Task: estimate the r2SCAN+rVV10 result for α-stannous selenide in Pnma.
Answer: density 6.10 g/cm³, energy above competing phases 5 meV/atom and cohesive energy 3.56 eV/atom
In the lab, it shows a density of 6.17 g/cm³ (273 K) and a cohesive energy of 3.21 eV per atom (heats of formation).

Q: What does hybrid DFT (HSE06) give for calcium indium sulfide in Fd-3m?
A: The calculated least direct gap is 2.75 eV.
In experiments on it, the band gap is 1.98 eV.

Task: estimate the DFT (r2SCAN) result for AlGe2NaO6 in R3.
Answer: net moment 0.00 μB per atom

Q: What does r2SCANh give for CuS7Sc3Si in P6_3?
A: The net moment is 0.00 μB per atom.

Task: estimate the r2SCAN+U result for F5K3MoSb in P-1.
Answer: density 3.34 g/cm³ and energy above competing phases 128 meV/atom

Task: estimate the r2SCAN+rVV10 result for HgI6Pt2 in P-1.
Answer: energy of formation -0.16 eV per atom

Q: What does DFT (r2SCAN) give for NaSr2TcO6 in P21/c?
A: The energy of formation is -2.33 eV per atom.

Q: What does DFT-PBE give for BaMg2As2 in I4/mmm?
A: The calculated least direct gap is 1.06 eV.

Task: estimate the r2SCAN+rVV10 result for lead bismuth oxyiodide in Pnma.
Answer: density 8.58 g/cm³, energy above competing phases -60 meV/atom and cohesive energy 3.82 eV/atom

Q: What does r2SCAN+U give for FeNF3 in I41md?
A: The volume is 14.1 Å³ per atom.

Q: What does r2SCAN+U give for nickel(III) oxide hydroxide in Cm?
A: The energy of formation is -1.00 eV per atom.
Experimentally, NiO(OH) (phase not stated) has a formation enthalpy of -391.2 kJ/mol (298 K).

Q: What does DFT (r2SCAN) give for BaH3NaPd in P6_3/mmc?
A: The density is 4.64 g/cm³, the energy above competing phases is -8 meV/atom and the cohesive energy is 2.88 eV/atom.